Computed values

formula, symmetry, functional, atomic volume [Å^3/atom]
δ-Pd2Al3, P-3m1, r2SCAN+D3(BJ), 15.7
rhombohedral AlCo3Y2, "R-3m, No. 166", SCAN+rVV10, 15.5